According to r2SCAN meta-GGA, an ordered alloy with P on 1 of 16 Ge sites in Ge in Fd-3m (neutral Ge15P cell of symmetry R3m, in tension along [111], other stresses relaxed) has a d_min(Ge–P) at peak stress (neighbor pairs of the unstrained lattice) of 2.42 angstrom, a largest separation of initially neighbouring germanium and phosphorus atoms at the highest stress reached of 3.19 angstrom, a minimum Ge–Ge distance at maximum stress among atoms that are neighbors in the unstrained crystal of 2.44 angstrom and a largest separation of initially neighboring germanium atoms at the highest stress reached of 2.84 angstrom.